First-principles data

rock-salt YSe (Fm-3m), P substituting for Se, 12.5% P by DFT-PBE → density of states within about 0.4 eV of the Fermi energy 0.425 states/eV per atom
intermetallic Co2NiAl (I4/mmm), platinum incorporated on the nickel sublattice (Pt_{Ni}), sublattice concentration 1/8 by DFT-PBEsol → density of states within about 0.4 eV of the Fermi energy 1.174 states/eV per atom, spin polarization near the Fermi level -52.65 %, max. atomic spin moment ms 1.151 Bohr magnetons